DFT results

rev-vdW-DF2 gives CF₂ adsorbate on the clean (111) surface of gold (non-dissociative adsorption, θ = 0.86 nm⁻²) (remark: the real surface's reconstruction is left out) a shortest bond from adsorbate C to surface Au of 2.15 Å.
PBEsol on HSE06 geometries gives the C–vacancy pair (VGe–CGe) in diamond-cubic germanium (#227) (at the measured lattice, charge -3, spin 1/2, about Cs symmetry, nucleus: Ge with 3 Ge at 2.50 to 2.51 Å, 4.12 Å from the atom with the most spin, mean of 2 alike) a net spin on the atom (in its Voronoi cell) of 0.014 electrons.
optB88-vdW on rev-vdW-DF2 geometries gives an ordered monolayer of the sulfonic acid C6H6O3S (R-SO3H → RSO3* + ½ H2, R = phenyl) on bare Ag(111) (4.63 molecules per nm², 2 per cell) (remark: not checked against measurements; noisy by about 0.05 eV) a work function of the uncoated surface of 4.79 eV.
r2SCAN+rVV10 gives the SiH₃Cl/monoclinic HfO₂(1̄11) adsorption system, bare surface (coverage 0.76 per nm², reacted: split into SiH3 (on O) and Cl (on Hf), 1 Si-Cl bond opened) (remark: not checked against measurements; other products may be lower) a reactive adsorption energy from the gas (negative if exothermic) of -2.39 eV.